Within r2SCAN-D4//ωB97X-D3(BJ), PbCl₂⁻ formation by electron attachment to gas-phase PbOCl₂ with loss of a neutral oxygen atom (remark: not checked against measurements) is found to have an E_th (thermochemical, 0 K) of -0.73 eV. Within PBE0-D3(BJ)//ωB97X-D3(BJ), the polar dissociation of an isolated GeFBr₃ molecule to GeFBr₂⁺ and Br⁻ by electron impact (remark: not checked against measurements) is found to have an E_th (thermochemical, 0 K) of 8.45 eV. the gas-phase dissociative ionization e⁻ + SiCpMe2 → SiMe2 + Cp⁺ + 2 e⁻ was studied in CCSD(T)//ωB97X-D3(BJ) (remark: not checked against measurements), where its E_th (thermochemical, 0 K) equals 10.42 eV. Within ωB97M-V//ωB97X-D3(BJ), the gas-phase dissociative ionization e⁻ + TaCl4(dmp) → TaCl3(dmp)⁺ + Cl + 2 e⁻ (dmp: 3-dimethylaminopropyl) (remark: not checked against measurements) is found to have an E_th (thermochemical, 0 K) of 9.89 eV. Within ωB97M-V//ωB97X-D3(BJ), the gas-phase dissociative ionization e⁻ + BCl2(SMe) → BCl2⁺ + SMe + 2 e⁻ (remark: not checked against measurements) is found to have an E_th (thermochemical, 0 K) of 11.69 eV. the gas-phase dissociative ionization e⁻ + IrMe(CO)3 → Ir(CO)3 + CH3⁺ + 2 e⁻ was studied in r2SCAN-D4//ωB97X-D3(BJ) (remark: not checked against measurements), where its E_th (thermochemical, 0 K) equals 12.72 eV. Within CCSD(T)//ωB97X-D3(BJ), the gas-phase dissociative ionization e⁻ + SiH2MeCl → SiHMeCl + H⁺ + 2 e⁻ (remark: not checked against measurements) is found to have an E_th (thermochemical, 0 K) of 17.55 eV. Within CCSD(T)//ωB97X-D3(BJ), the appearance of O⁺ from gaseous CH₃OO under electron impact (co-products: OCH₃ + 2 e⁻) (parent molecule: methylperoxyl radical) (remark: not checked against measurements) is found to have an E_th (thermochemical, 0 K) of 16.03 eV. Within B2GP-PLYP-D3(BJ)//ωB97X-D3(BJ), the gas-phase dissociative ionization e⁻ + iPrNH2 → (CH3)2CNH2⁺ + H + 2 e⁻ (parent molecule: isopropylamine) (remark: this method's mean absolute error is over its lab check's limit) is found to have an E_th (thermochemical, 0 K) of 8.96 eV. the polar dissociation of an isolated RuBr₂(CO)₄ molecule to RuBr(CO)₄⁺ and Br⁻ by electron impact was studied in r2SCAN-D4//ωB97X-D3(BJ) (remark: not checked against measurements), where its E_th (thermochemical, 0 K) equals 6.99 eV. the gas-phase dissociative ionization e⁻ + Mg(NH2)(OiPr) → Mg(OiPr)⁺ (rearranged) + NH2 + 2 e⁻ was studied in ωB97M-V//ωB97X-D3(BJ) (remark: not checked against measurements), where its E_th (thermochemical, 0 K) equals 10.64 eV. Within PBE0-D3(BJ)//ωB97X-D3(BJ), the appearance of H⁺ from gaseous VH₂ under electron impact (co-products: VH + 2 e⁻) (remark: not checked against measurements) is found to have an E_th (thermochemical, 0 K) of 15.96 eV.